Calculated properties

## TaWMo2Ru2Pt2 [Cmmm]
RPA@r2SCAN results
ΔH_mix relative to WMoRuPt (Pmmm) and TaMoRuPt (Pmmm): -6.541 meV atom⁻¹

## MoFeRhNi [I-4m2], neutral iron-on-nickel antisite defect, 36-atom cell
r²SCAN results
remark: doubtful
mean outward relaxation of the nearest neighbours around the defect: 0.008 Å
maximum displacement of a host atom from its unrelaxed position: 0.013 Å

## SrMg2Rh2 [I4/mmm], substitutional aluminum on the magnesium site, 1 in 10
LDA results
remark: doubtful: it includes the strain energy of another functional's geometry
substitution energy: -1.32 eV

## MgPbS2 [R-3m]
r²SCAN results
calculated smallest valence-to-conduction band gap at the same k-point: 1.900 eV

## LaBiO2Se [P21/m]
GGA-PBEsol results
volume per atom: 20.7 Å³ per atom

## ordered TaMoSe2.5Te1.5 [P3m1]
r²SCAN results
near-Fermi-level density of states (DOS, window half-width ≈ 0.4 eV): 0.277 states/eV per atom
spin polarization near the Fermi level: -3.92 %
maximum spin magnetic moment on a single atom: 0.427 μB

## BaSr2O [Fd-3m], substitutional hafnium on the strontium site, 1 in 16
MACE-MPA-0 (machine-learned potential) results
substitution energy: 0.55 eV

## Rh2Pd(100) surface [I4/mmm], 4.0 Å film
GGA-PBEsol results
E_vac − EF: 4.68 eV